First-principles data

Task: estimate the rev-vdW-DF2 result for AlEt3 adsorbed on θ-TaN(0001), with a full layer of NH in the places of the next N (adsorbed without dissociation, 1.12/nm²) (remark: an idealized termination).
Answer: min. d(Al–N), adsorbate Al to surface N 2.10 Å